Simulation summary

Compound & Case & Functional & Remark & Result \\
\hline
a free-standing (210) film of 12 cation layers cut from antipolar orthorhombic (Pbca) Hf0.5Zr0.5O2 & indexed on a 10.0 × 5.2 × 5.1 Å cell, Hf and Zr in alternate planes, bare & r²SCAN+rVV10 & not checked against measurements & average net cation charge from Bader analysis in cation layer 7, counted from the termination with the higher vacuum level 2.67 e; average net cation charge from Bader analysis in cation layer 8, counted from the termination with the higher vacuum level 2.67 e; average net cation charge from Bader analysis in cation layer 9, counted from the termination with the higher vacuum level 2.67 e; average net cation charge from Bader analysis in cation layer 10, counted from the termination with the higher vacuum level 2.67 e; average net cation charge from Bader analysis in cation layer 11, counted from the termination with the higher vacuum level 2.65 e; average net cation charge from Bader analysis in cation layer 12, counted from the termination with the higher vacuum level 2.58 e \\
a free-standing (111) film of 10 cation layers cut from polar orthorhombic (Pca21) ZrO2 & polar axis c, bare & r²SCAN+rVV10 & not checked against measurements & layer-averaged cation Bader charge (cation layer 7, numbered from the positive face of the polarisation) 2.68 e; layer-averaged cation Bader charge (cation layer 8, numbered from the positive face of the polarisation) 2.68 e; layer-averaged cation Bader charge (cation layer 9, numbered from the positive face of the polarisation) 2.69 e; layer-averaged cation Bader charge (cation layer 10, numbered from the positive face of the polarisation) 2.65 e \\
unsupported 8-cation-layer (011) slab cleaved from ferroelectric o-HfO$_2$ (Pca21) & polarization axis c, +3% applied biaxial strain, adsorbate-free, faces identified by their as-cleaved polarity & r²SCAN+rVV10 & not checked against measurements; the film left that phase as it relaxed, and what it became depends on the search & layer-averaged cation Bader charge (cation layer 7, numbered from the positive face of the polarisation) 2.63 e; layer-averaged cation Bader charge (cation layer 8, numbered from the positive face of the polarisation) 2.61 e \\